We ran DD-PBE0 on HSE06 geometries on a Li substitutional on Mg (Li_Mg) in MgO (charge +1, spin 1, about Cs symmetry, nucleus: Mg with 6 O at 2.01 to 2.23 Å, 2.23 Å from the atom with the most spin, mean of 2 alike) (remark: HSE06, which gave the structure, may spread the hole too far) and found that its ²⁵Mg NQCC is 6.16 MHz and its ∫(ρ↑ − ρ↓) dV over the atom's Voronoi cell is 0.005 electrons.